Calculated properties

Calculations on ReCs2F6 (P-3m1, no. 164) (biaxial ε∥ = -1.5%, (0001) plane) with CHGNet 0.3.0 (machine-learned potential) yield a mean atomic volume of 20.0 Å^3/atom.
With DFT-r2SCAN, we obtain for BiSrSeS (R3m, no. 160) a mean atomic volume of 28.4 Å^3/atom.